Calculated properties

crystal  space group  system  method  remark  result
rutile GeO2  P42/mnm  Si on O's site  HSE  -  Si–O nearest-neighbour bond length for charge +4 1.73 Å; off-center displacement of Si (charge state +4) 1.47 Å; Si–O nearest-neighbour bond length for charge +2 1.75 Å; off-center displacement of Si (charge state +2) 1.37 Å; Si–O nearest-neighbour bond length for charge 0 1.83 Å; off-center displacement of Si (charge state 0) 1.15 Å
monoclinic HfO₂  -  substitutional Si impurity at the Hf site (Si_Hf)  DD-RSH-CAM  -  Si–O nearest-neighbour bond length for charge +4 1.67 Å; off-center displacement of Si (charge state +4) 0.58 Å; Si–O nearest-neighbour bond length for charge +2 1.63 Å; off-center displacement of Si (charge state +2) 0.65 Å; Si–O nearest-neighbour bond length for charge 0 1.63 Å; off-center displacement of Si (charge state 0) 0.53 Å
monoclinic ZrO2  P21/c  Si on Zr's site  DD-RSH-CAM  this charge state isn't settled  Si–O nearest-neighbour bond length for charge 0 1.63 Å; off-center displacement of Si (charge state 0) 0.57 Å; Si–O nearest-neighbour bond length for charge -1 1.64 Å; off-center displacement of Si (charge state -1) 0.69 Å; Si–O nearest-neighbour bond length for charge -2 1.75 Å; off-center displacement of Si (charge state -2) 0.54 Å
B-Ta2O5  C2/c  Si on Ta's site  HSE  -  Si–O nearest-neighbour bond length for charge +3 1.62 Å; off-center displacement of Si (charge state +3) 1.62 Å; Si–O nearest-neighbour bond length for charge -1 1.73 Å; off-center displacement of Si (charge state -1) 0.15 Å
HfZrO₄  P2₁, No. 4  substitutional Si impurity at the Zr site (Si_Zr), ordered alloy  DD-RSH-CAM  this charge state isn't settled  Si–O nearest-neighbour bond length for charge +2 1.66 Å; off-center displacement of Si (charge state +2) 0.23 Å; Si–O nearest-neighbour bond length for charge 0 1.71 Å; off-center displacement of Si (charge state 0) 0.26 Å; Si–O nearest-neighbour bond length for charge -1 1.65 Å; off-center displacement of Si (charge state -1) 0.67 Å
Cu₂O  Pn3̄m, No. 224  interstitial Si (Siᵢ)  HSE  -  Si–O nearest-neighbour bond length for charge +2 1.65 Å; Si–O nearest-neighbour bond length for charge +1 1.67 Å; Si–O nearest-neighbour bond length for charge 0 1.63 Å; Si–O nearest-neighbour bond length for charge -1 1.67 Å
ceria (CeO2)  Fm-3m  Si on O's site  HSE  this charge state isn't settled  Si–O nearest-neighbour bond length for charge +6 1.64 Å; off-center displacement of Si (charge state +6) 2.15 Å
anatase TiO2  I41/amd  Si on O's site  r²SCAN  -  Si–O nearest-neighbour bond length for charge +6 1.69 Å; off-center displacement of Si (charge state +6) 1.86 Å; Si–O nearest-neighbour bond length for charge +4 1.68 Å; off-center displacement of Si (charge state +4) 1.86 Å